Computed values

ordered CoNiAs₀.₇₅P₀.₂₅ (I4mm, No. 107); HSE06; volume: 11.7 Å³ per atom